1. 0.25 ML O(fcc)/Ir(111)-(2×2), Br atom (bonded to Ti, and to Ir of the surface; one of 3 alike) of intact adsorbed TiBr4, 0.98 nm⁻² coverage: r2SCAN on r2SCAN+rVV10 geometries (remark: at best metastable, as a reacted form is lower; a bond of the surface opens) Bader charge of Br (ground state) -0.38 e, Bader charge of Br (with the core hole, counting its charge) 0.06 e, adsorbate's gain of Bader electrons with the core hole (which overstates the charge transfer) 0.64, range of the initial-state Br 3d5/2 shifts over the like atoms (highest less lowest) 0.34 eV
2. hydroxyl-terminated alpha-Al₂O₃(0001) with 5.1 terminal and 5.1 bridging OH groups per square nanometer, Br atom (bonded to Al of the surface; accepting an H bond from O) of reacted HBr (split into Br (on Al) and H (on O)), 0.73 nm⁻² coverage: r2SCAN on r2SCAN+rVV10 geometries (remark: other products may be lower) Bader charge of Br (ground state) -0.76 e, Bader charge of Br (with the core hole, counting its charge) 0.04 e, adsorbate's gain of Bader electrons with the core hole (which overstates the charge transfer) 0.20